Relaxed structures from a DFT study of these cases:
- a 2-atom Nb cluster on bare NiAl(110)
- a single Nb adatom on bare NiAl(110)
- a 3-atom Nb cluster on bare NiAl(110)
- a 4-atom Nb cluster on bare NiAl(110)

They can include metastable forms and reference structures, such as a clean host or a free molecule. Learned potentials proposed many of the starting structures, and made any amorphous part.

A slab (Al32NbNi32), relaxed in r2SCAN+rVV10 with the first 32 atoms held:
65
Lattice="11.4299 0 0 -5.7149 8.0822 0 0 0 24.6" pbc="T T F"
Al 1.429 0 2
Al 4.286 0 2
Al 7.144 0 2
Al 10.001 0 2
Ni 0 2.021 2
Ni 2.858 2.021 2
Ni 5.715 2.021 2
Ni 8.572 2.021 2
Al -1.429 4.041 2
Al 1.429 4.041 2
Al 4.286 4.041 2
Al 7.144 4.041 2
Ni -2.858 6.062 2
Ni 0 6.062 2
Ni 2.858 6.062 2
Ni 5.715 6.062 2
Ni 0 0 4.021
Ni 2.858 0 4.021
Ni 5.715 0 4.021
Ni 8.572 0 4.021
Al -1.429 2.021 4.021
Al 1.429 2.021 4.021
Al 4.286 2.021 4.021
Al 7.144 2.021 4.021
Ni -2.858 4.041 4.021
Ni 0 4.041 4.021
Ni 2.858 4.041 4.021
Ni 5.715 4.041 4.021
Al -4.286 6.062 4.021
Al -1.429 6.062 4.021
Al 1.429 6.062 4.021
Al 4.286 6.062 4.021
Al 1.429 0.012 6.028
Al 4.286 0 6.014
Al 10.001 0 6.014
Ni -0.006 2.04 6.031
Ni 2.864 2.04 6.031
Ni 5.717 2.02 6.013
Ni 8.571 2.02 6.013
Al -1.461 4.041 5.995
Al 4.319 4.042 5.995
Al 7.144 4.042 6.018
Ni -0.006 6.043 6.031
Ni 2.863 6.043 6.031
Ni -2.859 6.063 6.014
Ni 5.717 6.063 6.013
Al 1.429 8.07 6.028
Al 1.429 4.041 6.182
Ni 5.686 0.022 7.923
Ni 8.602 0.022 7.923
Ni 5.756 4.041 7.935
Ni 8.532 4.042 7.935
Ni -2.829 8.061 7.923
Ni 5.686 8.061 7.922
Al 1.428 1.929 8.111
Al 7.144 2.014 8.127
Ni -0.256 4.042 8.078
Ni 3.113 4.041 8.078
Al -4.286 6.069 8.127
Al 1.429 6.153 8.111
Al 4.306 1.994 8.162
Al 9.982 1.994 8.162
Al -1.448 6.089 8.161
Al 4.306 6.089 8.162
Nb 1.429 4.041 9.67

A slab (Al32NbNi32), relaxed in RPBE with the first 32 atoms held:
65
Lattice="11.4299 0 0 -5.7149 8.0822 0 0 0 24.6" pbc="T T F"
Al 1.429 0 2
Al 4.286 0 2
Al 7.144 0 2
Al 10.001 0 2
Ni 0 2.021 2
Ni 2.858 2.021 2
Ni 5.715 2.021 2
Ni 8.572 2.021 2
Al -1.429 4.041 2
Al 1.429 4.041 2
Al 4.286 4.041 2
Al 7.144 4.041 2
Ni -2.858 6.062 2
Ni 0 6.062 2
Ni 2.858 6.062 2
Ni 5.715 6.062 2
Ni 0 0 4.021
Ni 2.858 0 4.021
Ni 5.715 0 4.021
Ni 8.572 0 4.021
Al -1.429 2.021 4.021
Al 1.429 2.021 4.021
Al 4.286 2.021 4.021
Al 7.144 2.021 4.021
Ni -2.858 4.041 4.021
Ni 0 4.041 4.021
Ni 2.858 4.041 4.021
Ni 5.715 4.041 4.021
Al -4.286 6.062 4.021
Al -1.429 6.062 4.021
Al 1.429 6.062 4.021
Al 4.286 6.062 4.021
Al 1.429 0.013 6.105
Al 4.286 0 6.094
Al 10.001 0 6.093
Ni -0.002 2.038 6.1
Ni 2.86 2.038 6.101
Ni 5.718 2.018 6.079
Ni 8.569 2.018 6.079
Al -1.454 4.041 6.081
Al 4.312 4.041 6.081
Al 7.144 4.041 6.1
Ni -0.002 6.044 6.101
Ni 2.86 6.044 6.101
Ni -2.86 6.065 6.079
Ni 5.718 6.065 6.079
Al 1.429 8.069 6.105
Al 1.429 4.041 6.263
Ni 5.693 0.015 8.071
Ni 8.594 0.015 8.071
Ni 5.758 4.041 8.088
Ni 8.53 4.041 8.088
Ni -2.836 8.067 8.071
Ni 5.693 8.067 8.071
Al 1.429 1.956 8.267
Al 4.31 1.992 8.321
Al 7.144 2.012 8.285
Al 9.977 1.992 8.321
Ni -0.24 4.041 8.253
Ni 3.098 4.041 8.253
Al -4.286 6.071 8.285
Al -1.453 6.091 8.321
Al 1.429 6.127 8.267
Al 4.31 6.091 8.321
Nb 1.429 4.041 9.914

A slab (Al32Nb2Ni32), relaxed in r2SCAN+rVV10 with the first 32 atoms held:
66
Lattice="11.4299 0 0 -5.7149 8.0822 0 0 0 24.6" pbc="T T F"
Al 1.429 0 2
Al 4.286 0 2
Al 7.144 0 2
Al 10.001 0 2
Ni 0 2.021 2
Ni 2.858 2.021 2
Ni 5.715 2.021 2
Ni 8.572 2.021 2
Al -1.429 4.041 2
Al 1.429 4.041 2
Al 4.286 4.041 2
Al 7.144 4.041 2
Ni -2.858 6.062 2
Ni 0 6.062 2
Ni 2.858 6.062 2
Ni 5.715 6.062 2
Ni 0 0 4.021
Ni 2.858 0 4.021
Ni 5.715 0 4.021
Ni 8.572 0 4.021
Al -1.429 2.021 4.021
Al 1.429 2.021 4.021
Al 4.286 2.021 4.021
Al 7.144 2.021 4.021
Ni -2.858 4.041 4.021
Ni 0 4.041 4.021
Ni 2.858 4.041 4.021
Ni 5.715 4.041 4.021
Al -4.286 6.062 4.021
Al -1.429 6.062 4.021
Al 1.429 6.062 4.021
Al 4.286 6.062 4.021
Al 9.988 0.02 6.023
Ni 0.011 2.03 6.035
Ni 2.874 1.985 6.023
Ni 5.699 2.005 6.017
Ni 8.554 2.045 6.046
Al 1.47 4.022 6.002
Al 4.283 4.025 6.022
Al 7.124 4.036 6.041
Ni -2.851 6.039 6.011
Ni 0.027 6.042 6.015
Ni 2.862 6.059 6.002
Ni 5.678 6.065 5.993
Al 1.437 8.081 6.016
Al -1.432 4.029 6.116
Al -4.28 8.071 6.054
Al -1.436 8.06 6.054
Ni 5.777 0.01 7.929
Ni 11.366 0.009 7.931
Ni 2.9 4.003 7.943
Ni 2.846 8.069 7.938
Ni 0.211 4.003 7.98
Ni 5.645 4.013 7.955
Al -1.322 6.081 8.039
Al 7.018 6.075 8.017
Ni -2.854 7.989 8.035
Al 1.464 1.953 8.139
Al 4.277 1.973 8.148
Al 7.116 1.99 8.148
Al 9.982 2.015 8.123
Ni 8.394 3.994 8.122
Al 1.471 6.05 8.146
Al 4.252 6.052 8.134
Nb -1.272 4.176 9.988
Nb -2.894 5.614 10.131

A slab (Al32Nb2Ni32), relaxed in r2SCAN+rVV10 with the first 32 atoms held:
66
Lattice="11.4299 0 0 -5.7149 8.0822 0 0 0 24.6" pbc="T T F"
Al 1.429 0 2
Al 4.286 0 2
Al 7.144 0 2
Al 10.001 0 2
Ni 0 2.021 2
Ni 2.858 2.021 2
Ni 5.715 2.021 2
Ni 8.572 2.021 2
Al -1.429 4.041 2
Al 1.429 4.041 2
Al 4.286 4.041 2
Al 7.144 4.041 2
Ni -2.858 6.062 2
Ni 0 6.062 2
Ni 2.858 6.062 2
Ni 5.715 6.062 2
Ni 0 0 4.021
Ni 2.858 0 4.021
Ni 5.715 0 4.021
Ni 8.572 0 4.021
Al -1.429 2.021 4.021
Al 1.429 2.021 4.021
Al 4.286 2.021 4.021
Al 7.144 2.021 4.021
Ni -2.858 4.041 4.021
Ni 0 4.041 4.021
Ni 2.858 4.041 4.021
Ni 5.715 4.041 4.021
Al -4.286 6.062 4.021
Al -1.429 6.062 4.021
Al 1.429 6.062 4.021
Al 4.286 6.062 4.021
Ni 0.004 2.018 6.001
Ni 2.818 2.025 5.992
Ni 5.719 1.999 6.01
Ni 8.603 2.002 6.01
Al -1.419 4.042 6.015
Al 1.415 4.062 6.024
Ni -2.873 6.047 6.018
Ni 5.731 6.025 6.022
Ni -0.017 6.087 6.045
Ni 2.867 6.071 6.037
Al -4.291 8.066 6.02
Al -1.447 8.078 6.042
Al 4.326 8.063 6.003
Al 4.292 4.031 6.055
Al 7.136 4.02 6.054
Al 1.426 8.07 6.114
Ni -0.012 4.031 7.939
Ni -2.791 4.055 7.928
Ni 2.791 4.052 7.933
Ni -5.672 8.044 7.942
Al 4.155 2.032 8.014
Al 7.259 2.041 8.022
Ni 5.72 3.942 8.041
Ni 3.064 8.042 7.981
Ni -2.932 8.054 7.951
Al -1.386 2.008 8.144
Al 1.393 2.012 8.133
Al -1.454 6.037 8.146
Al 4.324 5.992 8.137
Al 7.133 6.012 8.147
Al 1.408 6.061 8.128
Ni -0.177 8.046 8.13
Nb 7.295 0.163 9.986
Nb 5.699 1.637 10.122

A slab (Al32Nb2Ni32), relaxed in RPBE with the first 32 atoms held:
66
Lattice="11.4299 0 0 -5.7149 8.0822 0 0 0 24.6" pbc="T T F"
Al 1.429 0 2
Al 4.286 0 2
Al 7.144 0 2
Al 10.001 0 2
Ni 0 2.021 2
Ni 2.858 2.021 2
Ni 5.715 2.021 2
Ni 8.572 2.021 2
Al -1.429 4.041 2
Al 1.429 4.041 2
Al 4.286 4.041 2
Al 7.144 4.041 2
Ni -2.858 6.062 2
Ni 0 6.062 2
Ni 2.858 6.062 2
Ni 5.715 6.062 2
Ni 0 0 4.021
Ni 2.858 0 4.021
Ni 5.715 0 4.021
Ni 8.572 0 4.021
Al -1.429 2.021 4.021
Al 1.429 2.021 4.021
Al 4.286 2.021 4.021
Al 7.144 2.021 4.021
Ni -2.858 4.041 4.021
Ni 0 4.041 4.021
Ni 2.858 4.041 4.021
Ni 5.715 4.041 4.021
Al -4.286 6.062 4.021
Al -1.429 6.062 4.021
Al 1.429 6.062 4.021
Al 4.286 6.062 4.021
Al 7.15 0 6.097
Al 9.99 0.021 6.105
Ni 0.005 2.034 6.107
Ni 2.874 1.992 6.086
Ni 5.702 2.009 6.078
Ni 8.558 2.041 6.12
Al 1.464 4.026 6.083
Al 4.285 4.029 6.106
Al 7.134 4.037 6.135
Ni 0.017 6.045 6.086
Ni -2.853 6.051 6.062
Ni 2.863 6.062 6.065
Ni 5.687 6.066 6.058
Al -4.281 8.079 6.139
Al -1.436 8.066 6.137
Al -1.439 4.031 6.182
Ni 5.769 0.007 8.085
Ni 11.364 0.017 8.089
Ni 0.18 4.005 8.121
Ni 2.896 4.008 8.094
Ni 5.646 4.016 8.112
Ni 2.848 8.076 8.092
Al -1.337 6.064 8.175
Al 7.032 6.074 8.152
Ni -2.849 7.998 8.207
Al 1.466 1.957 8.287
Al 4.275 1.976 8.3
Al 7.113 1.994 8.293
Al 9.981 2.033 8.295
Ni 8.413 4.001 8.324
Al 1.468 6.052 8.299
Al 4.253 6.057 8.29
Nb -1.252 4.236 10.222
Nb -2.887 5.703 10.339

A slab (Al32Nb3Ni32, net moment 0.4 μB), relaxed in r2SCAN+rVV10 with the first 32 atoms held:
67
Lattice="11.4299 0 0 -5.7149 8.0822 0 0 0 24.6" pbc="T T F"
Al 1.429 0 2
Al 4.286 0 2
Al 7.144 0 2
Al 10.001 0 2
Ni 0 2.021 2
Ni 2.858 2.021 2
Ni 5.715 2.021 2
Ni 8.572 2.021 2
Al -1.429 4.041 2
Al 1.429 4.041 2
Al 4.286 4.041 2
Al 7.144 4.041 2
Ni -2.858 6.062 2
Ni 0 6.062 2
Ni 2.858 6.062 2
Ni 5.715 6.062 2
Ni 0 0 4.021
Ni 2.858 0 4.021
Ni 5.715 0 4.021
Ni 8.572 0 4.021
Al -1.429 2.021 4.021
Al 1.429 2.021 4.021
Al 4.286 2.021 4.021
Al 7.144 2.021 4.021
Ni -2.858 4.041 4.021
Ni 0 4.041 4.021
Ni 2.858 4.041 4.021
Ni 5.715 4.041 4.021
Al -4.286 6.062 4.021
Al -1.429 6.062 4.021
Al 1.429 6.062 4.021
Al 4.286 6.062 4.021
Al 1.455 0.004 6.035
Al 9.975 0.004 6.037
Ni 0 2.017 6.018
Ni 2.896 2.026 6
Ni 5.715 2.024 6.017
Ni 8.534 2.026 5.999
Al -1.434 4.036 6.047
Al 1.434 4.036 6.047
Al 4.3 4.06 6.032
Al 7.13 4.059 6.032
Ni 0 6.034 6.025
Ni -2.856 6.063 6.033
Ni 2.856 6.063 6.033
Ni 5.715 6.092 6.034
Al -1.413 8.071 6.033
Al 1.413 8.071 6.032
Ni 2.91 4.066 7.947
Ni 8.521 4.066 7.947
Ni 0.004 0.022 7.984
Al 1.556 2.036 8.038
Al 9.874 2.035 8.036
Ni 0 3.985 8.007
Ni 5.715 4.048 7.954
Ni -2.791 8.062 8.003
Ni 0 8.064 7.954
Ni 2.788 8.063 8.003
Al 4.316 2.02 8.139
Al 7.114 2.021 8.139
Al -1.412 6.033 8.144
Al 1.411 6.033 8.144
Al 4.294 6.065 8.155
Al 7.136 6.064 8.156
Nb 1.285 0.171 10.139
Nb 10.142 0.171 10.136
Nb -0.002 2.287 10.176

A slab (Al32Nb3Ni32, net moment 0.7 μB), relaxed in r2SCAN+rVV10 with the first 32 atoms held:
67
Lattice="11.4299 0 0 -5.7149 8.0822 0 0 0 24.6" pbc="T T F"
Al 1.429 0 2
Al 4.286 0 2
Al 7.144 0 2
Al 10.001 0 2
Ni 0 2.021 2
Ni 2.858 2.021 2
Ni 5.715 2.021 2
Ni 8.572 2.021 2
Al -1.429 4.041 2
Al 1.429 4.041 2
Al 4.286 4.041 2
Al 7.144 4.041 2
Ni -2.858 6.062 2
Ni 0 6.062 2
Ni 2.858 6.062 2
Ni 5.715 6.062 2
Ni 0 0 4.021
Ni 2.858 0 4.021
Ni 5.715 0 4.021
Ni 8.572 0 4.021
Al -1.429 2.021 4.021
Al 1.429 2.021 4.021
Al 4.286 2.021 4.021
Al 7.144 2.021 4.021
Ni -2.858 4.041 4.021
Ni 0 4.041 4.021
Ni 2.858 4.041 4.021
Ni 5.715 4.041 4.021
Al -4.286 6.062 4.021
Al -1.429 6.062 4.021
Al 1.429 6.062 4.021
Al 4.286 6.062 4.021
Ni -2.879 6.062 5.949
Al 7.174 0.009 6.002
Al 9.993 0.009 6.048
Ni 0.002 2.019 6.027
Ni 2.863 2.006 6.039
Ni 5.717 2.023 6.027
Ni 8.578 2.035 6.039
Al 1.458 4.033 6.003
Al 4.278 4.032 6.048
Ni 0.047 6.062 5.986
Ni 2.84 6.062 6.047
Ni 5.683 6.062 6.004
Al 1.441 0.005 6.084
Al 4.261 0.013 6.056
Al -1.454 4.03 6.056
Al 7.156 4.037 6.085
Al -1.419 6.063 7.849
Ni 5.794 0.095 7.906
Ni 0.077 3.948 7.908
Ni 8.546 0.003 7.961
Ni 11.376 0 7.973
Ni 2.831 4.039 7.96
Ni 5.66 4.042 7.973
Al 7.062 6.061 7.985
Al 4.232 6.062 8.142
Al 1.444 1.965 8.151
Al 4.268 2.024 8.182
Al 9.983 2.018 8.182
Al 7.16 2.078 8.151
Ni -2.836 4.091 8.233
Ni -2.838 8.035 8.232
Al 1.335 6.062 8.301
Nb -0.77 4.715 10.06
Nb -0.766 7.412 10.06
Nb -2.84 6.069 10.198

A slab (Al32Nb3Ni32, net moment 0.5 μB), relaxed in r2SCAN+rVV10 with the first 32 atoms held:
67
Lattice="11.4299 0 0 -5.7149 8.0822 0 0 0 24.6" pbc="T T F"
Al 1.429 0 2
Al 4.286 0 2
Al 7.144 0 2
Al 10.001 0 2
Ni 0 2.021 2
Ni 2.858 2.021 2
Ni 5.715 2.021 2
Ni 8.572 2.021 2
Al -1.429 4.041 2
Al 1.429 4.041 2
Al 4.286 4.041 2
Al 7.144 4.041 2
Ni -2.858 6.062 2
Ni 0 6.062 2
Ni 2.858 6.062 2
Ni 5.715 6.062 2
Ni 0 0 4.021
Ni 2.858 0 4.021
Ni 5.715 0 4.021
Ni 8.572 0 4.021
Al -1.429 2.021 4.021
Al 1.429 2.021 4.021
Al 4.286 2.021 4.021
Al 7.144 2.021 4.021
Ni -2.858 4.041 4.021
Ni 0 4.041 4.021
Ni 2.858 4.041 4.021
Ni 5.715 4.041 4.021
Al -4.286 6.062 4.021
Al -1.429 6.062 4.021
Al 1.429 6.062 4.021
Al 4.286 6.062 4.021
Al 1.426 0.004 6.025
Al 4.289 0.004 6.025
Ni -0.004 2.03 6.024
Ni 2.857 2.031 6.035
Ni 5.719 2.03 6.024
Ni 8.572 2.023 6.008
Al -1.436 4.041 6.029
Al 7.151 4.041 6.03
Ni -2.857 6.058 6.008
Ni -0.003 6.052 6.024
Ni 2.858 6.052 6.034
Ni 5.718 6.052 6.024
Al 1.426 8.078 6.025
Al 4.289 8.078 6.025
Al 1.423 4.041 6.056
Al 4.292 4.041 6.056
Ni 0 -0.001 7.939
Ni 5.715 0 7.939
Ni 8.572 0.03 7.917
Ni -2.857 4.041 7.949
Ni -2.858 8.05 7.919
Ni -0.069 4.04 7.993
Ni 5.783 4.04 7.992
Al 1.428 1.964 8.126
Al 4.287 1.965 8.126
Al 7.145 2.019 8.14
Al 9.999 2.019 8.14
Ni 2.857 4.031 8.085
Al -4.285 6.062 8.139
Al -1.429 6.062 8.139
Al 1.429 6.115 8.126
Al 4.285 6.115 8.125
Nb 1.402 4.048 10.094
Nb 4.314 4.048 10.095
Nb 2.862 4.094 11.763

A slab (Al32Nb3Ni32), relaxed in RPBE with the first 32 atoms held:
67
Lattice="11.4299 0 0 -5.7149 8.0822 0 0 0 24.6" pbc="T T F"
Al 1.429 0 2
Al 4.286 0 2
Al 7.144 0 2
Al 10.001 0 2
Ni 0 2.021 2
Ni 2.858 2.021 2
Ni 5.715 2.021 2
Ni 8.572 2.021 2
Al -1.429 4.041 2
Al 1.429 4.041 2
Al 4.286 4.041 2
Al 7.144 4.041 2
Ni -2.858 6.062 2
Ni 0 6.062 2
Ni 2.858 6.062 2
Ni 5.715 6.062 2
Ni 0 0 4.021
Ni 2.858 0 4.021
Ni 5.715 0 4.021
Ni 8.572 0 4.021
Al -1.429 2.021 4.021
Al 1.429 2.021 4.021
Al 4.286 2.021 4.021
Al 7.144 2.021 4.021
Ni -2.858 4.041 4.021
Ni 0 4.041 4.021
Ni 2.858 4.041 4.021
Ni 5.715 4.041 4.021
Al -4.286 6.062 4.021
Al -1.429 6.062 4.021
Al 1.429 6.062 4.021
Al 4.286 6.062 4.021
Al 1.451 0.005 6.115
Al 9.979 0.005 6.115
Ni 0 2.017 6.085
Ni 2.888 2.026 6.07
Ni 5.715 2.027 6.081
Ni 8.542 2.026 6.07
Al -1.433 4.036 6.127
Al 1.433 4.036 6.127
Al 4.299 4.059 6.111
Al 7.131 4.059 6.111
Ni 0 6.036 6.088
Ni -2.855 6.063 6.099
Ni 2.856 6.064 6.099
Ni 5.715 6.089 6.105
Al -1.414 8.073 6.113
Al 1.414 8.073 6.113
Ni 0.002 0.02 8.136
Ni 2.908 4.068 8.098
Ni 5.715 4.053 8.104
Ni 8.523 4.067 8.098
Ni 0 8.067 8.107
Al 1.544 2.032 8.195
Al 9.886 2.031 8.193
Ni 0 3.992 8.163
Ni -2.787 8.063 8.157
Ni 2.785 8.063 8.157
Al 4.317 2.024 8.292
Al 7.113 2.024 8.292
Al -1.409 6.033 8.294
Al 1.409 6.033 8.294
Al -4.293 6.07 8.315
Al 4.293 6.071 8.314
Nb 1.29 0.175 10.35
Nb 10.137 0.175 10.349
Nb -0.001 2.303 10.39

A slab (Al32Nb3Ni32), relaxed in RPBE with the first 32 atoms held:
67
Lattice="11.4299 0 0 -5.7149 8.0822 0 0 0 24.6" pbc="T T F"
Al 1.429 0 2
Al 4.286 0 2
Al 7.144 0 2
Al 10.001 0 2
Ni 0 2.021 2
Ni 2.858 2.021 2
Ni 5.715 2.021 2
Ni 8.572 2.021 2
Al -1.429 4.041 2
Al 1.429 4.041 2
Al 4.286 4.041 2
Al 7.144 4.041 2
Ni -2.858 6.062 2
Ni 0 6.062 2
Ni 2.858 6.062 2
Ni 5.715 6.062 2
Ni 0 0 4.021
Ni 2.858 0 4.021
Ni 5.715 0 4.021
Ni 8.572 0 4.021
Al -1.429 2.021 4.021
Al 1.429 2.021 4.021
Al 4.286 2.021 4.021
Al 7.144 2.021 4.021
Ni -2.858 4.041 4.021
Ni 0 4.041 4.021
Ni 2.858 4.041 4.021
Ni 5.715 4.041 4.021
Al -4.286 6.062 4.021
Al -1.429 6.062 4.021
Al 1.429 6.062 4.021
Al 4.286 6.062 4.021
Al 1.426 0.003 6.101
Al 4.289 0.003 6.101
Ni 0.001 2.03 6.092
Ni 2.857 2.025 6.106
Ni 5.714 2.03 6.092
Ni 8.572 2.023 6.068
Al -1.434 4.041 6.112
Al 1.432 4.041 6.141
Al 4.283 4.042 6.141
Al 7.149 4.042 6.113
Ni -2.857 6.059 6.068
Ni 0.001 6.053 6.092
Ni 2.857 6.058 6.105
Ni 5.714 6.053 6.092
Al 1.426 8.08 6.101
Al 4.289 8.08 6.101
Ni 0 0 8.089
Ni 5.715 0 8.089
Ni 8.572 0.026 8.061
Ni -2.857 4.041 8.103
Ni -0.065 4.041 8.136
Ni 5.78 4.041 8.136
Ni -2.858 8.057 8.062
Al 1.428 1.976 8.281
Al 4.287 1.976 8.28
Al 7.148 2.017 8.289
Al 9.997 2.017 8.289
Ni 2.857 4.039 8.276
Al -4.282 6.066 8.289
Al -1.433 6.066 8.289
Al 1.429 6.106 8.28
Al 4.286 6.105 8.28
Nb 1.395 4.044 10.325
Nb 4.32 4.044 10.326
Nb 2.86 4.058 12.048

A slab (Al32Nb4Ni32), relaxed in r2SCAN+rVV10 with the first 32 atoms held:
68
Lattice="11.4299 0 0 -5.7149 8.0822 0 0 0 24.6" pbc="T T F"
Al 1.429 0 2
Al 4.286 0 2
Al 7.144 0 2
Al 10.001 0 2
Ni 0 2.021 2
Ni 2.858 2.021 2
Ni 5.715 2.021 2
Ni 8.572 2.021 2
Al -1.429 4.041 2
Al 1.429 4.041 2
Al 4.286 4.041 2
Al 7.144 4.041 2
Ni -2.858 6.062 2
Ni 0 6.062 2
Ni 2.858 6.062 2
Ni 5.715 6.062 2
Ni 0 0 4.021
Ni 2.858 0 4.021
Ni 5.715 0 4.021
Ni 8.572 0 4.021
Al -1.429 2.021 4.021
Al 1.429 2.021 4.021
Al 4.286 2.021 4.021
Al 7.144 2.021 4.021
Ni -2.858 4.041 4.021
Ni 0 4.041 4.021
Ni 2.858 4.041 4.021
Ni 5.715 4.041 4.021
Al -4.286 6.062 4.021
Al -1.429 6.062 4.021
Al 1.429 6.062 4.021
Al 4.286 6.062 4.021
Al 7.195 0 5.961
Al 9.95 0 5.961
Ni -0.026 2.02 6.031
Ni 2.858 1.988 6.048
Ni 5.741 2.021 6.031
Ni 8.572 2.06 6.021
Al 1.435 4.015 6.045
Al 4.28 4.015 6.045
Al -1.435 4.068 6.045
Al 7.15 4.068 6.045
Ni 2.858 6.023 6.021
Ni -2.858 6.094 6.047
Ni 0.027 6.062 6.03
Ni 5.689 6.061 6.03
Al 1.419 0 6.069
Al 4.297 0 6.069
Ni 5.928 0.001 7.884
Ni 8.572 0 7.92
Ni 0 4.041 7.944
Ni 5.715 4.041 7.944
Ni 5.502 8.081 7.884
Ni 2.858 3.994 8.003
Ni -2.858 4.089 8.004
Ni 2.857 0 8.064
Al 1.375 2.019 8.123
Al 4.339 2.018 8.126
Al 7.177 2.053 8.145
Al 9.969 2.052 8.144
Al 1.461 6.03 8.145
Al 4.253 6.03 8.145
Al -1.375 6.064 8.121
Al 7.09 6.065 8.124
Nb 0.863 0.004 10.073
Nb -0.863 8.076 10.073
Nb 2.855 1.389 10.41
Nb -2.855 6.686 10.407

A slab (Al32Nb4Ni32, net moment 0.4 μB), relaxed in r2SCAN+rVV10 with the first 32 atoms held:
68
Lattice="11.4299 0 0 -5.7149 8.0822 0 0 0 24.6" pbc="T T F"
Al 1.429 0 2
Al 4.286 0 2
Al 7.144 0 2
Al 10.001 0 2
Ni 0 2.021 2
Ni 2.858 2.021 2
Ni 5.715 2.021 2
Ni 8.572 2.021 2
Al -1.429 4.041 2
Al 1.429 4.041 2
Al 4.286 4.041 2
Al 7.144 4.041 2
Ni -2.858 6.062 2
Ni 0 6.062 2
Ni 2.858 6.062 2
Ni 5.715 6.062 2
Ni 0 0 4.021
Ni 2.858 0 4.021
Ni 5.715 0 4.021
Ni 8.572 0 4.021
Al -1.429 2.021 4.021
Al 1.429 2.021 4.021
Al 4.286 2.021 4.021
Al 7.144 2.021 4.021
Ni -2.858 4.041 4.021
Ni 0 4.041 4.021
Ni 2.858 4.041 4.021
Ni 5.715 4.041 4.021
Al -4.286 6.062 4.021
Al -1.429 6.062 4.021
Al 1.429 6.062 4.021
Al 4.286 6.062 4.021
Ni 0 2.035 6.017
Ni 2.892 2.006 5.999
Ni 5.715 2.019 6.021
Ni 8.538 2.006 5.998
Al -1.444 4.045 6.039
Al 1.444 4.044 6.039
Al 4.288 4.051 6.034
Al 7.142 4.051 6.034
Ni 0 6.045 6.028
Ni -2.851 6.074 6.031
Ni 2.851 6.073 6.03
Ni 5.714 6.064 6.017
Al -1.408 8.072 6.027
Al 1.409 8.072 6.027
Al -4.293 8.079 6.064
Al 4.293 8.079 6.063
Ni 5.714 4.039 7.939
Al 1.543 2.049 8.002
Al 9.887 2.05 7.999
Ni 0.001 3.995 7.998
Ni 2.896 4.066 7.964
Ni 8.533 4.066 7.964
Ni -2.772 8.065 7.989
Ni 0.001 8.062 7.962
Ni 2.774 8.066 7.989
Al 4.298 6.054 8.133
Al 7.131 6.054 8.13
Ni -0.003 0.025 8.178
Al 4.312 2.023 8.151
Al 7.118 2.024 8.151
Al -1.417 6.032 8.171
Al 1.417 6.033 8.171
Nb 1.542 0.279 10.119
Nb 9.888 0.285 10.121
Nb -0.004 2.538 10.148
Nb 0.014 0.733 11.963

A slab (Al32Nb4Ni32), relaxed in RPBE with the first 32 atoms held:
68
Lattice="11.4299 0 0 -5.7149 8.0822 0 0 0 24.6" pbc="T T F"
Al 1.429 0 2
Al 4.286 0 2
Al 7.144 0 2
Al 10.001 0 2
Ni 0 2.021 2
Ni 2.858 2.021 2
Ni 5.715 2.021 2
Ni 8.572 2.021 2
Al -1.429 4.041 2
Al 1.429 4.041 2
Al 4.286 4.041 2
Al 7.144 4.041 2
Ni -2.858 6.062 2
Ni 0 6.062 2
Ni 2.858 6.062 2
Ni 5.715 6.062 2
Ni 0 0 4.021
Ni 2.858 0 4.021
Ni 5.715 0 4.021
Ni 8.572 0 4.021
Al -1.429 2.021 4.021
Al 1.429 2.021 4.021
Al 4.286 2.021 4.021
Al 7.144 2.021 4.021
Ni -2.858 4.041 4.021
Ni 0 4.041 4.021
Ni 2.858 4.041 4.021
Ni 5.715 4.041 4.021
Al -4.286 6.062 4.021
Al -1.429 6.062 4.021
Al 1.429 6.062 4.021
Al 4.286 6.062 4.021
Al 7.19 0 6.031
Al 9.955 0 6.031
Al 1.427 0 6.142
Al 4.288 0 6.142
Ni -0.021 2.021 6.101
Ni 2.857 1.994 6.122
Ni 5.736 2.021 6.101
Ni 8.572 2.059 6.086
Al 1.435 4.017 6.127
Al 4.28 4.017 6.127
Al -1.435 4.066 6.127
Al 7.15 4.066 6.127
Ni 2.857 6.024 6.086
Ni -2.857 6.088 6.122
Ni 0.021 6.061 6.101
Ni 5.694 6.062 6.101
Ni 5.91 0.001 8.004
Ni 11.235 0 8.004
Ni 8.573 0 8.058
Ni 0 4.041 8.097
Ni 5.715 4.041 8.097
Ni 2.858 0 8.234
Ni 2.857 3.994 8.162
Ni -2.857 4.088 8.162
Al 1.374 2.011 8.284
Al 4.34 2.011 8.286
Al 7.177 2.051 8.299
Al 9.969 2.051 8.299
Al 1.461 6.032 8.299
Al 4.253 6.032 8.299
Al -1.374 6.072 8.284
Al 7.089 6.072 8.285
Nb 0.845 0.002 10.277
Nb -0.845 8.079 10.277
Nb 2.856 1.402 10.622
Nb -2.856 6.678 10.621
